Relaxed structures from a DFT study of interstitial Ar in MgZn3Se4 (P-43m)

They can include metastable forms and reference structures, such as a clean host or a free molecule. Learned potentials proposed many of the starting structures, and made any amorphous part.

A periodic cell (ArMg6Se24Zn18, charge +1, atomic moments summing to 0.7 μB), relaxed in r2SCAN with forces of up to 0.11 eV/Å left:
49
Lattice="-5.7376 -5.7376 5.7376 -5.7376 5.7376 5.7376 -5.7376 0 -11.4751" pbc="T T T"
Se -7.171 -1.44 -10.004
Zn -8.532 0.039 -8.616
Se -7.125 1.498 -7.267
Se -9.726 -1.421 -7.029
Mg -5.815 -0.09 -5.771
Zn -8.604 2.825 -5.843
Zn -8.465 -2.965 -5.657
Se -10.042 -4.293 -4.341
Se -4.329 1.408 -4.333
Se -9.964 1.488 -4.299
Se -7.178 -1.501 -4.205
Zn -11.527 -2.815 -3.026
Zn -8.578 0.015 -2.912
Zn -2.9 -0.017 -2.894
Zn -11.464 2.834 -2.901
Zn -5.778 2.85 -2.907
Se -10.035 -1.481 -1.58
Se -15.704 -1.411 -1.491
Se -12.89 1.43 -1.488
Se -10.024 4.24 -1.506
Se -4.343 -1.402 -1.405
Se -7.198 1.444 -1.446
Zn -9.182 -3.531 -0.709
Mg -11.448 -0.046 -0.009
Zn -8.597 2.885 -0.037
Mg -5.652 0.209 0.15
Ar -7.151 -2.49 0.479
Se -12.927 -1.573 1.35
Se -10.028 1.509 1.439
Se -4.111 1.639 1.507
Se -7.24 4.276 1.465
Se -6.663 -0.597 2.456
Zn -14.444 -0.208 2.625
Zn -11.473 2.858 2.896
Zn -5.697 2.97 2.858
Zn -8.827 0.2 3.05
Zn -5.515 -2.783 3.179
Se -12.985 1.188 3.978
Se -7.232 -4.201 4.195
Se -10.085 -1.461 4.263
Se -7.201 1.686 4.372
Mg -5.673 0.069 5.649
Mg -5.785 -5.721 5.651
Zn -8.555 -2.764 5.677
Mg -11.534 0.013 5.75
Zn -8.7 2.998 5.856
Se -7.183 -1.355 7.1
Se -10.069 1.532 7.248
Zn -8.585 0.035 8.567

A periodic cell (ArMg6Se24Zn18, charge +2), relaxed in r2SCAN with forces of up to 0.16 eV/Å left:
49
Lattice="-5.7376 -5.7376 5.7376 -5.7376 5.7376 5.7376 -5.7376 0 -11.4751" pbc="T T T"
Se -7.12 1.458 -7.337
Zn -8.489 -2.745 -5.917
Zn -8.547 2.803 -5.894
Mg -11.39 -0.023 -5.75
Mg -5.652 0.14 -5.792
Se -10.015 -4.09 -4.546
Se -12.895 -1.421 -4.281
Se -7.165 -1.374 -4.323
Se -9.89 1.456 -4.334
Se -4.345 1.527 -4.079
Zn -11.495 2.783 -3.115
Zn -11.43 -2.851 -2.94
Zn -8.533 0.039 -2.858
Zn -2.78 0.113 -2.794
Se -12.88 1.502 -1.556
Se -15.677 -1.452 -1.509
Se -9.912 -1.501 -1.516
Se -4.166 -1.385 -1.46
Se -7.193 1.48 -1.431
Ar -6.607 -3.72 -1.266
Se -10.213 3.828 -1.168
Mg -11.43 0.013 -0.134
Mg -5.694 0.038 -0.008
Zn -8.511 2.626 0.21
Zn -9.002 -2.474 0.467
Se -12.848 -1.545 1.293
Se -4.243 1.512 1.44
Se -7.158 -1.399 1.513
Se -10.028 1.313 1.578
Se -7.249 4.192 1.61
Zn -14.359 0.031 2.147
Zn -10.968 3.36 2.378
Zn -2.825 0.033 2.766
Zn -5.665 -2.836 2.872
Zn -5.673 2.837 2.922
Zn -11.534 -2.781 2.993
Zn -8.518 -0.001 3.015
Se -4.197 -1.389 4.172
Se -7.168 -4.146 4.263
Se -10.019 -1.419 4.318
Se -7.136 1.47 4.324
Se -14.572 0.009 4.472
Zn -8.564 2.843 5.726
Zn -8.58 -2.809 5.769
Mg -11.464 -0.194 5.932
Se -7.16 4.304 7.121
Se -10.021 1.482 7.173
Zn -8.583 0.024 8.554
Mg -11.466 0.022 11.346

A periodic cell (ArMg6Se24Zn18, charge +2), relaxed in r2SCAN with forces of up to 0.21 eV/Å left:
49
Lattice="-5.7376 -5.7376 5.7376 -5.7376 5.7376 5.7376 -5.7376 0 -11.4751" pbc="T T T"
Se -7.658 1.357 -7.193
Mg -5.686 0.063 -5.869
Zn -8.483 -2.871 -5.768
Zn -8.73 3.008 -5.547
Se -9.778 -4.421 -4.373
Se -7.15 -1.398 -4.388
Se -10.05 1.462 -4.228
Se -13.13 -2.76 -3.14
Zn -10.786 -2.843 -2.976
Zn -8.479 0.044 -2.943
Zn -2.946 -0.045 -2.922
Zn -11.524 2.897 -2.899
Se -10.016 4.272 -1.552
Se -4.316 -1.485 -1.505
Se -12.908 1.433 -1.509
Se -7.193 1.528 -1.521
Se -9.774 -1.409 -1.441
Mg -5.895 -0.098 -0.099
Mg -11.431 -0.047 -0.071
Zn -8.505 -2.956 -0.002
Zn -8.655 2.849 -0.05
Mg -0.124 0.062 0.107
Se -7.293 4.351 1.331
Se -10.007 -4.269 1.4
Se -12.832 -1.508 1.438
Se -10.01 1.433 1.418
Se -7.242 -1.513 1.484
Se -1.549 -1.505 1.461
Se -4.536 1.319 1.51
Zn -5.906 3.013 2.73
Zn -5.843 -2.916 2.848
Zn -3.136 -0.295 2.763
Zn -8.635 -0.045 2.838
Zn -11.451 2.879 2.764
Zn -11.383 -2.884 2.869
Zn -14.197 -0.099 2.881
Se -7.285 1.589 4.116
Se -7.271 -4.34 4.249
Se -12.879 1.474 4.19
Se -9.939 -1.523 4.334
Se -4.396 -1.625 4.351
Se -4.465 4.256 4.361
Mg -5.13 0.679 5.018
Zn -8.863 -3.274 5.686
Mg -11.459 0.003 5.673
Zn -8.655 2.869 5.695
Ar -7.198 -0.544 6.515
Se -10.05 1.467 7.209
Zn -8.983 0.234 8.982

A periodic cell (ArMg6Se24Zn18, charge +1, atomic moments summing to 0.7 μB), relaxed in r2SCAN:
49
Lattice="-5.7376 -5.7376 5.7376 -5.7376 5.7376 5.7376 -5.7376 0 -11.4751" pbc="T T T"
Zn -8.563 -0.059 -8.566
Se -7.191 1.465 -7.217
Zn -8.627 -2.812 -5.758
Zn -8.58 2.855 -5.753
Mg -11.417 0.042 -5.677
Mg -5.724 0.025 -5.748
Mg -11.419 5.694 -5.744
Se -9.984 -4.242 -4.321
Se -12.864 -1.514 -4.265
Se -7.345 -1.3 -4.29
Se -10.012 1.546 -4.244
Zn -11.423 -2.907 -2.85
Zn -2.836 -0.006 -2.868
Zn -5.705 2.813 -2.869
Zn -11.515 2.937 -2.917
Zn -5.876 -2.626 -2.833
Zn -8.704 0.082 -2.818
Se -13.082 1.543 -1.621
Se -10.007 4.416 -1.619
Se -4.249 -1.455 -1.476
Se -10.004 -1.467 -1.447
Se -7.204 1.47 -1.44
Mg -11.649 0.084 -0.211
Zn -8.502 3.081 -0.167
Zn -8.556 -2.919 -0.018
Mg -5.707 -0.005 0.025
Se -10.559 2.299 0.853
Se -12.899 -1.472 1.429
Se -1.495 -1.459 1.407
Se -9.963 -4.28 1.463
Se -6.984 -1.673 1.479
Se -4.247 1.376 1.542
Se -7.168 4.274 1.468
Ar -9.798 -0.266 1.694
Zn -14.276 0.068 2.733
Zn -5.701 2.824 2.838
Zn -5.563 -3.047 2.91
Zn -7.953 -0.715 3.483
Se -12.881 1.473 4.199
Se -4.251 4.221 4.246
Se -7.15 -4.327 4.281
Se -4.296 -1.457 4.272
Se -7.199 1.429 4.259
Se -9.939 -1.698 4.47
Mg -11.443 -0.028 5.692
Zn -8.628 2.842 5.731
Zn -8.499 -3.058 5.9
Se -9.949 1.371 7.147
Zn -8.605 -0.103 8.542

A periodic cell (ArMg6Se24Zn18, charge +1, atomic moments summing to 0.7 μB), relaxed in r2SCAN with forces of up to 0.15 eV/Å left:
49
Lattice="-5.7376 -5.7376 5.7376 -5.7376 5.7376 5.7376 -5.7376 0 -11.4751" pbc="T T T"
Se -7.351 1.292 -7.245
Mg -5.742 -0.045 -5.781
Zn -8.65 2.816 -5.753
Zn -8.613 -2.856 -5.741
Mg -11.469 -0.044 -5.729
Se -10.042 -4.31 -4.305
Se -7.212 -1.468 -4.255
Se -4.293 1.426 -4.284
Se -12.933 4.24 -4.272
Se -9.998 1.405 -4.214
Zn -12.154 -3.5 -3.526
Zn -2.908 -0.062 -2.873
Zn -8.366 0.173 -2.857
Zn -11.486 2.845 -2.855
Zn -5.739 -2.788 -2.803
Ar -11.662 -1.517 -1.846
Se -7.042 1.673 -1.482
Se -10.004 4.243 -1.488
Se -4.285 -1.444 -1.398
Se -12.944 1.478 -1.428
Se -9.119 -0.959 -0.765
Mg -5.807 0.008 0.002
Zn -8.553 2.944 -0.004
Zn -8.438 -3.084 0.137
Mg -11.352 0.183 0.185
Se -12.967 -1.424 1.368
Se -4.308 1.429 1.444
Se -7.17 4.3 1.479
Se -7.122 -1.485 1.595
Se -9.909 1.643 1.59
Zn -11.435 -2.739 2.729
Zn -3 -0.157 2.817
Zn -5.729 2.854 2.841
Zn -5.718 -3.011 2.935
Zn -14.375 -0.046 2.861
Zn -8.523 0.08 2.906
Se -10.023 -1.398 4.145
Se -12.919 1.418 4.222
Se -4.228 4.22 4.225
Se -7.25 -4.359 4.265
Se -4.324 -1.547 4.288
Se -7.145 1.505 4.317
Zn -8.813 -2.958 5.53
Mg -11.452 -0.019 5.712
Zn -8.607 2.863 5.743
Mg -5.722 5.632 5.67
Se -7.426 -1.532 6.941
Se -9.998 1.447 7.19
Zn -8.614 -0.012 8.573

A periodic cell (ArMg12Se48Zn36, charge +1, atomic moments summing to 0.7 μB), relaxed in r2SCAN:
97
Lattice="5.7376 11.4751 5.7376 5.7376 5.7376 -11.4751 -5.7376 11.4751 -5.7376" pbc="T T T"
Mg 0.01 17.233 -17.179
Se 1.469 18.715 -15.741
Zn 0.016 14.361 -14.319
Se 4.229 18.699 -12.951
Se 1.468 15.773 -12.946
Zn 2.881 8.632 -11.459
Mg 0.007 11.483 -11.472
Zn -2.868 14.332 -11.459
Zn 2.856 14.357 -11.49
Mg -0.02 17.23 -11.486
Mg 5.694 17.24 -11.479
Zn 2.836 20.115 -11.494
Se 4.268 10.035 -10.005
Se 1.458 12.969 -10.023
Se -1.491 15.763 -10.018
Se 4.237 15.77 -10.016
Se 1.438 18.721 -10.028
Se 4.301 21.46 -10.036
Se 7.204 24.408 -9.977
Se 7.141 18.636 -9.927
Zn 2.973 22.998 -8.686
Zn 5.725 8.623 -8.611
Zn -2.857 11.5 -8.592
Zn 2.842 11.489 -8.629
Zn -0.017 14.359 -8.637
Zn 5.711 14.372 -8.636
Zn 2.821 17.238 -8.636
Zn 5.711 20.085 -8.567
Zn 8.609 22.931 -8.593
Zn 8.528 17.259 -8.487
Se 1.451 21.614 -7.36
Se 4.257 7.222 -7.218
Se 1.432 10.019 -7.234
Se 7.204 10.04 -7.238
Se -1.468 12.972 -7.207
Se 4.248 12.963 -7.246
Se 7.179 15.72 -7.173
Se 1.425 15.779 -7.231
Se 4.228 18.669 -7.176
Se 10.012 18.694 -7.175
Se 7.201 21.475 -7.197
Se 4.284 24.434 -7.202
Mg -0.229 17.311 -5.959
Zn 2.929 20.289 -5.902
Zn 2.849 8.636 -5.782
Mg 5.73 11.505 -5.787
Zn 2.864 14.333 -5.775
Mg 0.023 5.746 -5.695
Mg -0.012 11.491 -5.75
Zn -2.88 14.361 -5.746
Zn 8.65 14.357 -5.75
Mg 5.743 17.221 -5.697
Se 0.895 19.468 -4.827
Se 1.431 7.267 -4.301
Se -1.495 10.019 -4.301
Se 4.223 10.075 -4.336
Se 7.284 12.898 -4.337
Se 1.451 12.981 -4.284
Se 10.022 15.741 -4.26
Se -1.491 15.777 -4.298
Se 7.232 18.676 -4.266
Se 4.274 21.494 -4.257
Se 4.468 15.553 -4.231
Ar 1.595 16.801 -4.092
Zn 5.696 8.687 -2.956
Zn 2.79 5.75 -2.943
Zn -0.045 8.634 -2.884
Zn -2.888 11.484 -2.889
Zn 2.851 11.508 -2.884
Zn -0.037 14.316 -2.861
Zn 8.615 17.194 -2.863
Zn 5.754 20.057 -2.902
Zn 0.026 2.852 -2.842
Zn 5.917 14.186 -2.81
Zn -0.138 20.293 -2.78
Zn 3.469 16.528 -2.254
Se 4.106 7.336 -1.623
Se 1.466 4.288 -1.476
Se -1.481 7.22 -1.479
Se 1.407 10.074 -1.509
Se 4.254 18.648 -1.471
Se -1.429 18.678 -1.492
Se 4.287 12.917 -1.448
Se 7.215 15.739 -1.442
Se 1.483 21.505 -1.44
Se 1.493 15.545 -1.254
Mg -0.006 5.756 -0.013
Zn 2.786 8.689 -0.026
Mg 5.744 11.455 0.011
Mg 0.039 17.214 0.011
Zn 2.83 20.055 0.032
Zn 2.923 14.182 0.184
Se 1.455 7.245 1.447
Se 4.128 10.135 1.47
Se 7.206 12.93 1.473
Se 4.294 15.726 1.498
Zn 2.855 5.773 2.829

A periodic cell (ArMg6Se24Zn18), relaxed in r2SCAN:
49
Lattice="-5.7376 -5.7376 5.7376 -5.7376 5.7376 5.7376 -5.7376 0 -11.4751" pbc="T T T"
Zn -8.526 0.19 -8.596
Se -9.888 -1.287 -7.207
Se -7.14 1.562 -7.167
Se -10.08 4.349 -7.089
Zn -8.632 -2.885 -5.757
Mg -5.715 -0.006 -5.75
Mg -11.487 0.027 -5.717
Zn -8.644 2.889 -5.723
Se -10.092 -4.296 -4.296
Se -7.209 -1.508 -4.325
Se -9.979 1.442 -4.244
Se -13.039 4.12 -4.106
Zn -3.073 -0.135 -2.955
Zn -11.427 -2.832 -2.87
Zn -8.509 -0.004 -2.87
Zn -11.478 2.761 -2.805
Se -4.459 -1.757 -1.641
Se -9.935 -1.461 -1.496
Se -7.091 1.471 -1.493
Se -10.022 4.201 -1.459
Se -12.988 1.398 -1.433
Se -2.574 0.77 -0.797
Mg -5.295 0.163 -0.171
Zn -8.516 -2.868 -0.05
Mg -11.474 -0.08 -0.036
Zn -8.54 2.827 -0.026
Mg -0.276 -0.09 0.159
Se -7.073 -1.334 1.282
Se -9.982 -4.221 1.407
Se -9.963 1.376 1.368
Se -12.962 -1.471 1.465
Se -7.223 4.305 1.461
Se -4.413 1.629 1.741
Zn -5.123 -2.264 2.26
Zn -11.585 2.632 2.708
Zn -11.443 -2.837 2.831
Zn -14.452 -0.066 2.821
Zn -8.523 -0.006 2.806
Zn -5.853 3.003 3.031
Ar -5.622 -4.042 4.077
Se -9.963 -1.43 4.212
Se -13.032 1.365 4.197
Se -7.214 1.449 4.279
Zn -8.604 2.891 5.602
Mg -11.503 -0.011 5.661
Zn -8.776 -2.805 5.867
Se -9.926 1.44 7.044
Se -7.214 -1.47 7.21
Zn -8.637 -0.03 8.614

A periodic cell (ArMg6Se24Zn18), relaxed in r2SCAN with forces of up to 0.11 eV/Å left:
49
Lattice="-5.7376 -5.7376 5.7376 -5.7376 5.7376 5.7376 -5.7376 0 -11.4751" pbc="T T T"
Zn -8.548 -0.032 -8.551
Se -9.955 4.185 -7.208
Se -7.093 1.331 -7.133
Zn -8.485 2.81 -5.756
Zn -8.612 -2.778 -5.748
Mg -5.657 -0.398 -5.685
Mg -11.398 5.679 -5.741
Mg -11.404 0.008 -5.649
Se -9.993 -4.206 -4.353
Se -4.272 1.355 -4.313
Se -10.033 1.585 -4.263
Se -12.86 -1.55 -4.231
Se -7.511 -1.26 -4.16
Zn -5.892 -2.64 -2.867
Zn -2.844 -0.022 -2.873
Zn -5.713 2.766 -2.912
Zn -11.49 2.997 -2.913
Zn -11.418 -2.949 -2.778
Zn -8.796 0.147 -2.745
Se -9.872 4.481 -1.801
Se -13.091 1.56 -1.649
Se -4.258 -1.466 -1.467
Se -10.061 -1.435 -1.371
Se -7.213 1.487 -1.413
Zn -8.572 3.099 -0.179
Mg -11.578 0.263 -0.133
Zn -8.62 -2.954 -0.018
Mg -5.725 -0.022 0.023
Se -10.723 2.581 0.719
Se -12.807 -1.451 1.373
Se -1.515 -1.449 1.392
Se -7.016 -1.704 1.471
Se -4.252 1.372 1.541
Se -7.166 4.257 1.475
Ar -9.712 -0.012 1.757
Zn -14.196 0.126 2.624
Zn -5.701 2.823 2.848
Zn -5.567 -3.066 2.888
Zn -7.952 -0.732 3.478
Se -4.305 -1.46 4.244
Se -12.881 1.483 4.21
Se -7.143 -4.346 4.278
Se -7.181 1.404 4.284
Se -9.942 -1.726 4.436
Mg -11.465 -0.061 5.67
Zn -8.641 2.826 5.728
Zn -8.499 -3.062 5.893
Se -9.958 1.334 7.13
Zn -8.601 -0.106 8.56

A periodic cell (ArMg6Se24Zn18, charge -2), relaxed in r2SCAN with forces of up to 0.11 eV/Å left:
49
Lattice="-5.7376 -5.7376 5.7376 -5.7376 5.7376 5.7376 -5.7376 0 -11.4751" pbc="T T T"
Zn -8.578 0.041 -8.55
Se -9.948 -1.468 -7.238
Se -7.091 1.314 -7.085
Zn -8.572 -2.774 -5.751
Zn -8.549 2.782 -5.759
Mg -5.638 -0.444 -5.675
Mg -11.405 5.674 -5.747
Se -10.006 -4.191 -4.354
Se -10.172 1.473 -4.404
Se -4.307 1.352 -4.337
Se -12.846 -1.568 -4.114
Se -7.502 -1.27 -4.145
Zn -11.488 2.935 -2.954
Zn -14.279 -0.032 -2.911
Zn -2.863 -0.026 -2.901
Zn -5.83 2.71 -2.899
Zn -5.89 -2.599 -2.796
Zn -8.917 0.115 -2.825
Zn -11.428 -2.95 -2.714
Se -9.887 4.426 -1.826
Se -12.988 1.532 -1.564
Se -15.628 -1.468 -1.465
Se -4.292 -1.361 -1.443
Se -7.35 1.406 -1.444
Se -10.052 -1.458 -1.336
Zn -8.532 3.112 -0.177
Zn -8.57 -2.989 -0.035
Mg -11.456 0.252 -0.003
Mg -5.76 0.051 0.071
Se -10.649 2.586 0.819
Se -6.978 -1.77 1.297
Se -12.842 -1.478 1.345
Se -7.164 4.348 1.418
Se -1.494 -1.385 1.46
Se -4.231 1.473 1.535
Ar -9.572 -0.037 1.915
Zn -14.224 0.095 2.587
Zn -5.592 -2.99 2.869
Zn -5.702 2.957 2.881
Zn -7.644 -1.217 3.859
Se -12.889 1.438 4.145
Se -7.132 -4.4 4.243
Se -7.232 1.662 4.168
Se -10.228 -1.846 4.438
Mg -5.961 -0.093 5.555
Mg -11.407 -0.013 5.649
Zn -8.549 2.948 5.679
Zn -8.464 -2.919 5.776
Se -9.884 1.398 7.114

A periodic cell (ArMg6Se24Zn18, charge +1, atomic moments summing to 0.7 μB), relaxed in r2SCAN:
49
Lattice="-5.7376 -5.7376 5.7376 -5.7376 5.7376 5.7376 -5.7376 0 -11.4751" pbc="T T T"
Zn -8.567 -0.06 -8.562
Se -7.189 1.46 -7.211
Se -9.986 4.221 -7.224
Zn -8.638 -2.817 -5.756
Mg -11.411 0.037 -5.67
Mg -5.728 0.011 -5.741
Zn -8.574 2.854 -5.748
Mg -11.418 5.69 -5.74
Se -9.991 -4.245 -4.313
Se -12.862 -1.517 -4.263
Se -7.369 -1.292 -4.288
Se -10.014 1.552 -4.242
Zn -5.889 -2.623 -2.858
Zn -2.833 -0.015 -2.869
Zn -5.691 2.817 -2.873
Zn -11.523 2.936 -2.92
Zn -11.424 -2.902 -2.838
Zn -8.712 0.088 -2.81
Se -13.091 1.542 -1.623
Se -10.01 4.413 -1.619
Se -4.254 -1.467 -1.489
Se -10.005 -1.461 -1.431
Se -7.192 1.467 -1.449
Mg -11.647 0.095 -0.211
Zn -8.479 3.074 -0.173
Zn -8.557 -2.92 -0.015
Mg -5.702 -0.013 0.02
Se -10.56 2.332 0.811
Se -12.891 -1.467 1.43
Se -1.503 -1.46 1.406
Se -9.96 -4.289 1.461
Se -6.994 -1.668 1.476
Se -4.247 1.372 1.541
Se -7.16 4.272 1.467
Ar -9.8 -0.202 1.737
Zn -14.273 0.069 2.734
Zn -5.696 2.824 2.841
Zn -5.568 -3.049 2.898
Zn -7.949 -0.716 3.488
Se -12.879 1.474 4.194
Se -7.144 -4.333 4.277
Se -4.302 -1.462 4.27
Se -7.191 1.426 4.265
Se -9.931 -1.708 4.475
Mg -11.441 -0.031 5.683
Zn -8.633 2.836 5.727
Zn -8.488 -3.07 5.903
Se -9.952 1.367 7.142
Zn -8.609 -0.105 8.539

A periodic cell (ArMg12Se48Zn36, charge +1, atomic moments summing to 0.7 μB), relaxed in r2SCAN:
97
Lattice="5.7376 11.4751 5.7376 5.7376 5.7376 -11.4751 -5.7376 11.4751 -5.7376" pbc="T T T"
Zn 2.843 17.215 -14.365
Zn 0.001 14.355 -14.345
Se 1.459 15.755 -12.952
Se 4.225 18.693 -12.959
Se 4.259 12.95 -12.949
Zn 2.876 8.62 -11.466
Mg 0.022 11.495 -11.462
Zn -2.857 14.327 -11.458
Zn 2.857 14.354 -11.486
Mg -0.014 17.216 -11.482
Mg 5.688 17.236 -11.475
Zn 2.834 20.104 -11.495
Se 4.262 10.022 -10.007
Se 1.469 12.968 -10.003
Se 7.184 12.967 -10.023
Se -1.475 15.744 -10.007
Se 4.235 15.763 -10.004
Se 1.442 18.709 -10.022
Se 4.29 21.469 -10.043
Se 7.203 24.4 -9.99
Se 7.129 18.638 -9.926
Zn 2.971 23.006 -8.692
Zn 5.723 8.611 -8.616
Zn -2.866 11.485 -8.605
Zn 2.851 11.474 -8.619
Zn -0.007 14.345 -8.605
Zn 5.713 14.362 -8.628
Zn 2.824 17.235 -8.622
Zn 5.716 20.11 -8.58
Zn 8.612 22.93 -8.596
Zn 8.508 17.265 -8.491
Se 1.456 21.607 -7.357
Se 4.261 7.206 -7.217
Se 1.436 10.006 -7.23
Se 7.203 10.026 -7.243
Se -1.475 12.952 -7.207
Se 4.252 12.955 -7.237
Se 7.169 15.72 -7.174
Se 1.438 15.78 -7.206
Se 4.25 18.674 -7.191
Se 10.004 18.685 -7.182
Se 7.202 21.482 -7.193
Se 4.289 24.426 -7.203
Mg -0.224 17.309 -5.965
Zn 2.967 20.284 -5.9
Zn 2.854 8.618 -5.775
Mg 5.728 11.486 -5.785
Zn 2.869 14.322 -5.761
Zn 8.638 14.338 -5.779
Mg 0.033 5.734 -5.703
Mg -5.73 11.477 -5.728
Mg -0.01 11.48 -5.745
Zn -2.88 14.346 -5.747
Mg 5.731 17.214 -5.704
Se 0.891 19.512 -4.898
Se 1.436 7.25 -4.297
Se -1.499 10.01 -4.301
Se 4.232 10.056 -4.33
Se 7.276 12.894 -4.345
Se -4.279 12.961 -4.278
Se 1.455 12.969 -4.277
Se 10.007 15.73 -4.285
Se -1.478 15.773 -4.304
Se 7.225 18.666 -4.274
Se 4.289 21.491 -4.261
Se 4.46 15.551 -4.239
Ar 1.623 16.921 -4.048
Zn 2.794 5.725 -2.939
Zn -0.039 8.627 -2.881
Zn 5.698 8.663 -2.943
Zn 2.853 11.491 -2.88
Zn -0.031 14.32 -2.865
Zn 8.617 17.19 -2.871
Zn 5.759 20.047 -2.9
Zn 0.016 2.84 -2.849
Zn 5.909 14.179 -2.82
Zn -0.177 20.308 -2.841
Zn 3.472 16.514 -2.254
Se 4.099 7.321 -1.621
Se 1.459 4.27 -1.476
Se 1.401 10.065 -1.501
Se 4.287 12.908 -1.454
Se 7.225 15.726 -1.45
Se 4.257 18.638 -1.473
Se -1.427 18.675 -1.524
Se 1.468 21.482 -1.476
Se 1.498 15.536 -1.253
Mg -0.01 5.742 -0.011
Zn 2.776 8.672 -0.023
Mg 5.739 11.448 0.009
Mg 0.034 17.216 -0.01
Zn 2.827 20.056 0.019
Zn 2.926 14.168 0.178
Se 4.086 10.159 1.454
Se 7.204 12.921 1.468
Se 4.292 15.72 1.488
Zn 2.855 5.754 2.824

A periodic cell (ArMg12Se48Zn36), relaxed in r2SCAN:
97
Lattice="5.7376 11.4751 5.7376 5.7376 5.7376 -11.4751 -5.7376 11.4751 -5.7376" pbc="T T T"
Se 1.348 18.685 -15.724
Zn 2.759 17.101 -14.238
Se 4.257 12.923 -12.925
Se 1.397 15.675 -12.87
Se 4.266 24.434 -12.917
Se 4.246 18.692 -12.822
Zn 2.882 14.314 -11.451
Mg -0.028 17.234 -11.452
Mg 5.717 11.483 -11.442
Mg 5.743 17.2 -11.443
Zn 2.838 20.093 -11.414
Mg 5.702 22.952 -11.444
Se 4.248 10.005 -10.006
Se 1.469 12.93 -10.013
Se 7.194 12.953 -9.999
Se -1.488 15.749 -10.018
Se 4.26 15.735 -9.994
Se 1.446 18.672 -9.974
Se 7.212 18.683 -9.997
Se 4.247 21.491 -9.972
Se 7.175 24.402 -9.985
Zn 5.683 8.616 -8.58
Zn 2.874 11.483 -8.615
Zn 8.585 11.514 -8.567
Zn 5.731 14.342 -8.605
Zn 0.005 14.354 -8.649
Zn 2.853 17.192 -8.598
Zn 8.598 17.201 -8.603
Zn 5.724 20.071 -8.605
Zn 2.838 22.947 -8.585
Zn 8.585 22.942 -8.59
Zn 5.696 25.791 -8.597
Se -1.485 12.944 -7.352
Se 4.242 7.198 -7.192
Se 1.502 9.969 -7.241
Se 7.196 9.999 -7.194
Se 4.284 12.937 -7.214
Se 1.464 15.723 -7.193
Se 7.201 15.737 -7.203
Se 4.264 18.663 -7.214
Se 9.996 18.673 -7.211
Se 1.456 21.466 -7.193
Se 7.19 21.467 -7.202
Se 4.241 24.405 -7.185
Mg 0.06 11.409 -5.789
Zn -2.98 14.43 -5.826
Zn 2.871 8.597 -5.718
Mg 5.731 11.468 -5.729
Zn 8.586 14.336 -5.723
Zn 2.925 14.358 -5.736
Mg 0.004 17.222 -5.737
Mg 5.747 17.218 -5.745
Mg 11.443 17.189 -5.741
Zn 2.872 20.064 -5.749
Zn 8.6 20.075 -5.744
Mg 5.729 22.941 -5.735
Ar -1.364 12.835 -4.362
Se 1.47 7.196 -4.272
Se -1.491 9.848 -4.251
Se 4.283 9.987 -4.258
Se 7.187 12.939 -4.257
Se 9.986 15.728 -4.257
Se 4.297 15.763 -4.264
Se 1.471 18.684 -4.268
Se 7.214 18.675 -4.277
Se 4.267 21.455 -4.288
Se 1.621 12.954 -4.244
Se -1.492 15.851 -4.241
Zn 2.877 5.75 -2.888
Zn 5.728 14.338 -2.856
Zn 2.896 17.234 -2.889
Zn 8.594 17.201 -2.867
Zn -0.003 20.076 -2.864
Zn 5.738 20.066 -2.889
Zn 2.852 22.922 -2.912
Zn 0.009 8.557 -2.846
Zn 5.723 8.592 -2.848
Zn 2.922 11.46 -2.835
Zn 0.097 14.446 -2.751
Se 1.405 4.323 -1.523
Se 4.256 7.199 -1.459
Se 1.462 10.007 -1.47
Se 7.197 15.74 -1.465
Se 4.282 18.674 -1.479
Se 1.47 21.472 -1.464
Se 4.287 12.944 -1.433
Se 1.538 15.81 -1.398
Zn 2.855 8.6 -0.001
Mg 5.73 11.452 0.015
Zn 2.903 14.337 0.038
Zn 8.582 14.338 0.009
Mg 5.736 17.211 0
Zn 2.844 20.021 -0.01
Se 4.257 9.99 1.476
Se 7.179 12.936 1.463
Se 4.268 15.763 1.485
Zn 5.713 14.327 2.854
